First-principles data

When monoclinic GdGeO (space group C2/m, No. 12) is calculated with SevenNet-l3i5 (machine-learned potential), the formation energy is -2.22 eV per atom. When tetragonal Ga<sub>5</sub>NiSc (space group P4/mmm, No. 123) is calculated with GGA-PBEsol, the resistivity from phonons at 300 K (in the basal plane) is 11.01 μΩ cm, the resistivity from phonons at 300 K (along c) is 25.95 μΩ cm, the electron-phonon coupling constant λ is 0.386 and the electrons' mean free path at 300 K is 9.020 nm. When rhombohedral KCsF<sub>2</sub> (space group R-3m, No. 166) is calculated with r²SCAN, the computed smallest direct gap is 6.573 eV. We ran r²SCAN on monoclinic Be<sub>2</sub>KCsBr<sub>6</sub> (space group Cm, No. 8) and found that its formation energy is -1.64 eV per atom. We ran r²SCAN on rhombohedral Bi<sub>2</sub>ZrCa (space group R-3m, No. 166) and found that its volume is 30.0 Å³ per atom. When orthorhombic NbVN<sub>2</sub> (space group Pmm2, No. 25) is calculated with r²SCAN, the density is 7.334 g/cm³, the mean distance to the nearest neighbour is 2.129 Å, the lattice constant a is 2.767 Å, the lattice constant b is 2.858 Å, the lattice constant c is 4.920 Å and the mean distance from the V site to its 6 nearest neighbours is 2.122 Å. We ran GGA-PBEsol on monoclinic AlGaN<sub>2</sub> (space group P2/m, No. 10) and found that its volume is 8.8 Å³ per atom. We ran HSE06 on trigonal NbTaSrBa<sub>3</sub>Se<sub>9</sub> (space group P3m1, No. 156) and found that its density is 5.241 g/cm³, its mean distance to the nearest neighbour is 2.707 Å, its lattice constant a is 7.253 Å, its lattice constant c is 10.32 Å and its mean distance from the Se site to its first shell of neighbours is 2.588 Å. When trigonal CdScCsF<sub>6</sub> (space group P312, No. 149) is calculated with HSE06, the computed smallest direct gap is 7.303 eV. We ran r²SCAN on tetragonal GaCuMg<sub>2</sub>Se<sub>4</sub> (space group I-42m, No. 121) and found that its formation energy is -1.00 eV per atom. When trigonal GaSnAgF<sub>6</sub> (space group P3, No. 143) is calculated with r²SCAN (remark: without LO-TO splitting), the highest zone-center phonon frequency is 529 cm⁻¹. When monoclinic InNi<sub>2</sub>F<sub>8</sub> (space group C2/m, No. 12) is calculated with HSE06 (remark: not the ground state), the density of states within about 0.4 eV of the Fermi level is 0.185 states/eV per atom, the spin polarisation near the Fermi level is 100 % and the largest spin moment on one atom is 1.449 μB. We ran vdW-DF-C09 on cubic MoCdSrBaO<sub>6</sub> (space group F-43m, No. 216) and found that its lowest optical phonon at the zone centre (negative if imaginary) is -162.9 cm⁻¹. We ran LDA on Mg4Cu4As3P (space group I4mm) and found that its density of states within about 0.4 eV of the Fermi level is 0.083 states/eV per atom. When hexagonal CeSeH (space group P6<sub>3</sub>/mmc, No. 194) is calculated with PBEsol+SOC, the density of states within about 0.2 eV of the Fermi level is 2.202 states/eV per atom, the largest spin moment on one atom is 0.832 μB and the largest orbital moment on one atom, in size is 0.783 μB. We ran PET-OMAD-S (machine-learned potential) on tetragonal AuZn<sub>5</sub>Pt<sub>2</sub> (space group I4/mmm, No. 139) and found that its formation energy is -0.36 eV per atom.